| Formula | Case | Theory | Remark | Out-of-plane electric field in the film (negative if it opposes the polarization) [MV/cm] |
|---|---|---|---|---|
| short-circuited Ru(0001)/Hf0.5Zr0.5O2(111)/Ru(0001) capacitor with a polar Pca2_1 film | 6 cation planes thick, ordered alloy, hcp Ru strained to fit the film, abrupt single-domain model, polarization counted from cubic fluorite, with Mo in place of all the outermost cations and 1 O added for each outermost cation at its top interface, polarized away from the top interface | r2SCAN+rVV10 | not checked against measurements | -2.6 |
| ferroelectric t-BaTiO3(001) (P4mm) between (001)-oriented iridium plates with no voltage across them | 17 cation planes thick, ending in BaO, fcc Ir strained to fit the film, abrupt single-domain model | self-consistent HSE06 on r2SCAN+rVV10 geometries | not checked against measurements; carriers spilled into the film in r2SCAN+rVV10, so barriers and fields reflect a pinned band edge, not the interface; a hybrid is unreliable in the metal | 4.0 |